DFT results

- MnCo3 [R-3m], (0001) surface, 9.9 Å film: DFT-HSE06 (remark: doubtful) workfunction 4.80 eV
- Hf3Ti2C2N3(010) surface [Imm2, No. 44], 4.5 Å thick: HSE12 workfunction 2.23 eV
- epsilon1-copper germanide(001) surface [Pmmn, No. 59], 9.0 Å thick: vdW-DF3-opt1 workfunction 4.75 eV; vs measured: Cu3Ge (Pmmn): work function = 4.47 eV (epitaxial film on sapphire, average value, Kelvin probe force microscopy)
- RuI3 [P-31m], sheet, 1 layer: DFT-r2SCAN workfunction 5.31 eV
- SrZnRhSn2 [P4/nmm], (100) surface, 4.6 Å film: DFT-PBEsol workfunction 3.46 eV
- MnCo4Al5 [P4/mmm], (101) surface, 11.1 Å film: DFT-PBEsol workfunction 4.13 eV
- Hf2TiC2 [C2/m], (001) surface, 11.7 Å film: r²SCAN+SOC workfunction 2.79 eV
- PtNi8 [I4/mmm], (100) surface, 11.2 Å film: DFT-r2SCAN workfunction 4.30 eV
- Mo-Rh-Co compound MoRh2Co [I4/mmm, No. 139], (100) facet, 3.8 Å thick: DFT-r2SCAN workfunction 4.77 eV
- Nb-Ru-In compound Nb2Ru3In [P4/mmm, No. 123], (110) facet, 9.0 Å thick: DFT-r2SCAN workfunction 4.54 eV
- La-Ag-Al compound La4AgAl [P4/mmm, No. 123], (110) facet, 8.2 Å thick: DFT-HSE06 workfunction 3.02 eV
- titanium vanadium carbide TiV2C2 [Immm, No. 71], (010) facet, 4.0 Å thick: DFT-r2SCAN workfunction 3.91 eV